trigonal HfTiAsP (space group P3̄m1, #164), (112̄0) face, 9.0 Å slab / r2SCAN meta-GGA / calculated energy band gap 0.00 eV
rhombohedral CdAl₄Sb₄S (space group R3m, #160), tellurium incorporated on the antimony sublattice (site 3 of 4), site fraction 1/16 / r2SCAN meta-GGA / length of lattice vector a 4.360 Å / c 52.45 Å / average nearest-neighbor distance at the 4-coordinate dopant site 2.743 Å / relative change in mean atomic volume 0.163 %
monoclinic gallium vanadium oxide Ga₂V₂O₇ (space group C2/m, #12) / PET-OMat-S (machine-learned potential) / cell volume per atom 12.2 Å^3/atom
orthorhombic GeSiCSn (space group I2₁2₁2₁, #24), neutral silicon antisite on the carbon site, supercell size: 32 atoms / HSE06 hybrid DFT / calculated widest gap in the density of states around EF 0.562 eV / calculated energy separation between the highest filled and lowest empty states 0.562 eV
cubic Ta (space group Im3̄m, #229), substitutional magnesium dopant, site fraction 1/32 / MACE-MPA-0 (machine-learned potential) / substitution energy E_sub 1.10 eV
monoclinic tantalum titanium phosphide TaTi₃P₄ (space group C2, #5) / DFT (PBEsol) / mean density of states in a window of roughly ±0.4 eV centred on EF 0.812 states/eV per atom / ΔE_mix vs. I41md TiP and I41md TaP 6.844 meV/atom
orthorhombic Ge₂Si₅C (space group Amm2, #38), neutral interstitial oxygen atom, pure-element reservoirs, 32-atom supercell / HSE06 hybrid DFT (remark: doubtful: it includes the strain energy of another functional's geometry) / formation enthalpy -3.12 eV
cubic intermetallic Ti₆IrPd (space group Pm3̄, #200), silver incorporated on the iridium sublattice, site fraction 1/4 / HSE06 hybrid DFT / mean density of states in a window of roughly ±0.4 eV centred on EF 0.901 states/eV per atom
orthorhombic intermetallic Sc₂RhGa₈ (space group Cmmm, #65), hafnium incorporated on the scandium sublattice, site fraction 1/6 / DFT (PBEsol) / mean density of states in a window of roughly ±0.4 eV centred on EF 0.325 states/eV per atom
monoclinic FeSeS (space group P2₁/c, #14), (010) face, 8.3 Å slab / TASK / VBM depth below vacuum 4.65 eV
cubic intermetallic ZrRuCo₄ (space group F4̄3m, #216) / DFT (PBEsol) / magnetic moment 1.05 μ_B/atom
LaRhSb2 (space group P4/nmm) / r2SCAN+D3(BJ) / cell volume per atom 24.8 Å^3/atom
Hg2ZnSe3 (space group P3m1), (11-20) surface, 4.2 Å film / HSE06 hybrid DFT / calculated smallest valence-to-conduction band gap at the same k-point 2.261 eV
YNi2Zn4, (100) film, about 10 Å thick (on the ordered crystal's own axes), with Ag for the outermost Zn / DFT (PBEsol) / work function 4.24 eV
orthorhombic intermetallic NbW₃Mo₂ (space group Imma, #74), (001) face, 9.0 Å slab / r2SCAN meta-GGA / mean density of states in a window of roughly ±0.2 eV centred on EF 0.635 states/eV per atom
trigonal barium lead ruthenium oxide BaPbRu₂O₆ (space group P3m1, #156) / r2SCAN meta-GGA / cell volume per atom 14.8 Å^3/atom
cubic intermetallic Cu₄ZnSn (space group F4̄3m, #216) / DFT-LDA / mean density of states in a window of roughly ±0.4 eV centred on EF 0.266 states/eV per atom
orthorhombic yttrium indium nitride YInN₂ (space group Pmmm, #47) / SevenNet-l3i5 (machine-learned potential) / bulk modulus B0 158 GPa
rhombohedral strontium nickel hydride SrNiH₆ (space group R3̄m, #166), (112̄0) face, 9.3 Å slab / HSE06 hybrid DFT / calculated energy band gap 3.10 eV
monoclinic titanium aluminum antimonide Ti₅AlSb₂ (space group C2/c, #15) / r2SCAN meta-GGA / mean density of states in a window of roughly ±0.4 eV centred on EF 0.841 states/eV per atom
monoclinic potassium mercury sulfide KHgS (space group C2/m, #12) / PET-OMAD-S (machine-learned potential) / cell volume per atom 27.4 Å^3/atom
Rb2Sb2Al2O7 (space group P-3m1) / r2SCAN meta-GGA / formation energy -2.39 eV/atom
hexagonal palladium tin telluride Pd₆SnTe₂ (space group P6̄2m, #189), (101̄0) face, 12.9 Å slab / HSE06 hybrid DFT / work function 4.62 eV
monoclinic intermetallic Fe₂Co₅Ni₄Pd (space group C2/m, #12) / PET-OMat-S (machine-learned potential) / bulk modulus B0 177 GPa